Simulation summary

[rev-vdW-DF2] C(O)CHCHCHCHCHCHCH ring adsorbed on Cu(111): shortest bond from adsorbate O to surface Cu = 2.11 Å, shortest bond from adsorbate C to surface Cu = 2.20 Å, O-C bond length within the adsorbate = 1.35 Å, longest C-C bond length within the adsorbate = 1.45 Å